First-principles data

Task: estimate the r²SCAN ΔSCF result for an O atom (neighbours Ga at 1.82 Å (which has 4 O), Ga at 1.88 Å (4 O), Zn at 1.99 Å (4 O); H at 2.27 Å; 2.27 Å from the defect) at interstitial H (charge -1; as H on metal; nearest metals Ga at 1.6 Å, Ga at 1.7 Å, Ga at 2.9 Å, Ga at 3.1 Å and Ga at 3.2 Å) in a-In–Ga–Zn–O with cation ratio In:Ga:Zn = 1:4:1 (remark: not checked against measurements; a learned potential made the glass; usually not the lowest form at this charge; without the cell's charged background, about 0.2 eV higher per unit of positive charge).
Answer: EB(O 1s) − ⟨EB(O 1s, defect-free film)⟩ -0.65 eV

Task: estimate the B2GP-PLYP-D3(BJ)//ωB97X-D3(BJ) result for the gas-phase dissociative ionization e⁻ + SiMe2Et → SiMe2 + C2H5⁺ + 2 e⁻ (remark: not checked against measurements).
Answer: thermochemical threshold Eth(0 K) 10.61 eV

Q: What does r²SCAN ΔSCF on r²SCAN+rVV10 geometries give for an O atom (in H2O2; bonded to H and O, and to Ru of the surface) of reacted O3 (split into H2O2 (with H2 from the slab, on Ru) and O (on Ru)) on Ru(0001) with 1 ML of H in fcc sites (coverage 0.99 per nm²) (remark: other products may be lower)?
A: The binding energy of the O 1s photoemission line (zero at the Fermi level, calibrated using one measured line) is 532.95 eV.

Task: estimate the r2SCAN meta-GGA result for interstitial H in amorphous Ga-Zn-O with an Ga/Zn atomic ratio of 1/5 (charge +1, as a hydroxyl whose O is bonded to Ga at 1.89 Å, Zn at 2.00 Å, Zn at 2.09 Å, with the next O 1.54 Å from H) (remark: a learned potential made the glass; this method's wavenumbers just missed their lab check).
Answer: O-H stretching mode frequency (harmonic) 2660 1/cm, O-H bond length 1.019 angstrom and Bader charge of the hydrogen atom 0.64 e

Q: What does PBEsol ΔSCF on r²SCAN+rVV10 geometries give for a surface Hf atom (bonded to 6 O, and to O of the adsorbate; 1.8 Å below the adsorbate-free surface's top heavy atom) beside intact adsorbed EtOH on hydroxyl-covered monoclinic HfO₂(-111) with OH densities of 2.3 nm⁻² (terminal) and 2.3 nm⁻² (bridging) (coverage 0.76 per nm²) (remark: its lab check passed, but had no case like this; its calibration, in a metal, may not carry over; less sure for a transition metal in a compound)?
A: The EB(Hf 4f7/2) (adsorbate-free surface E_vac = 0, calibrated to one experimental line) is 21.12 eV.

Q: What does ωB97M-V//ωB97X-D3(BJ) give for gaseous ZrCl4(PMe3) (name: tetrachloro(trimethylphosphine)zirconium)?
A: The hole-orbital RMS radius (vertical ionisation) is 2.4 angstrom.

Task: estimate the HSE06 on r²SCAN geometries result for an O atom (bonded to 2 In and 2 Ga at 1.88 to 2.41 Å) in InGaZnO₄ (amorphous, quench rate = 3 K/ps) (defect-free, quenched sample 7) (remark: such values missed their lab check; a learned potential made the glass).
Answer: ¹⁷O NMR quadrupolar coupling parameter C_Q -4.04 MHz

Task: estimate the rev-vdW-DF2 result for AlH₃* + ScBr₃* -> AlH₃Br* + ScBr₂* on Al/Sc-terminated Al₃Sc (111) (remark: this method puts whole depositions too far uphill).
Answer: reaction energy with each species adsorbed separately 1.16 eV

Q: What does transition-state theory on optB88-vdW//r²SCAN+rVV10 give for the reaction O-H* + RuO4 → O-RuO3(OH)* on a-Ta₂O₅ slab with 4.7 surface OH per nm² (1.27 nm² cell, gas at 10 Pa) (remark: r2SCAN+rVV10 missed its lab check on sticking probabilities; a lower path may exist; one patch of a glass that a learned potential made; the product can fall back, so it assumes a further step that takes 1 s; the slab has a lower form)?
A: The log10(r_net / s⁻¹) per site at 150 °C, competing reactions neglected is -18.3, the log10(r_net / s⁻¹) per site at 250 °C, competing reactions neglected is -17.4, the log10(r_net / s⁻¹) per site at 350 °C, competing reactions neglected is -16.7 and the log10(r_net / s⁻¹) per site at 450 °C, competing reactions neglected is -16.2.

Task: estimate the harmonic transition-state theory on rev-vdW-DF2 result for the reaction CH₃CH₂C(O)CHCCC* + O* → CH₃CHC(O)CHCCC* + OH* on the Ir(211) surface (remark: this method missed its lab check on barriers).
Answer: common logarithm of the rate constant of the forward reaction in s⁻¹ per site, at 200 °C and unit coverages -2.8, common logarithm of the rate constant of the forward reaction in s⁻¹ per site, at 300 °C and unit coverages -0.1, common logarithm of the rate constant of the forward reaction in s⁻¹ per site, at 400 °C and unit coverages 1.8 and base-10 logarithm of the per-site reverse rate constant in s⁻¹ at 300 °C and unit coverages -1.7

Task: estimate the transition-state theory on optB88-vdW//r²SCAN+rVV10 result for MoO2Cl2 adsorbed on a full inhibitor layer of pivalic acid (bound by tBuCOOH + NH2* → C5H9O2* + NH3; 3.4 per nm²), less one molecule per cell, on a-Si₃N₄ surface bearing 4.3 NH₂ groups and 4.3 NH groups per nm² (1.16 nm² cell) (remark: not checked against measurements; one patch of a glass that a learned potential made; the slab has a lower form; with estimated vibrations).
Answer: activation energy for molecular desorption from the Arrhenius equation at 400 °C 1.09 eV, log10 of the first-order rate constant for molecular desorption in s⁻¹ at 250 °C 8.4, log10 of the first-order rate constant for molecular desorption in s⁻¹ at 400 °C 10.8 and log10 of the first-order rate constant for molecular desorption in s⁻¹ at 550 °C 12.3

Task: estimate the HSE06 hybrid DFT result for interstitial Ir in wurtzite GaN in P63mc (net spin 1 μB at charge 0 and 0 μB at charge -1) (remark: from an extrapolated curve; such barriers missed their lab check, and real ones can be far lower).
Answer: classical hole capture barrier at charge -1 from the configuration coordinate diagram 2.06 eV